α-cristobalite SiO2(101) with 4.9 NH2 per nm², etch step (*O)3Si(OH) + H2O(g) + H2O(g) → (*O)2Si(OH)2 + *OH + H2O(g) (H2O breaking the Si-O back bond, with a second H2O as the proton's relay), computational cell spanning 1.63 nm² in the surface plane | HSE06-D3(BJ)//r2SCAN+rVV10 with a ωB97M-V cluster correction (remark: not checked against measurements; a better way to the gas may need less; the surface is metastable, as it has a lower form) | desorption energy E_des of the volatile product 0.40 eV
monoclinic HfO2 (P21/c), Y on Hf's site next to Y on Hf's site, charge -1, spin 1/2, about C1 symmetry, nucleus: Hf with 7 O at 2.04 to 2.26 Å, 3.89 Å from the atom with the most spin | HSE (remark: a lower, rearranged state exists; the isotropic part lacks core polarization) | A_iso(¹⁷⁷Hf) -2.87 MHz | ¹⁷⁷Hf anisotropic hyperfine parameter b (A∥ = a + 2b) -0.06 MHz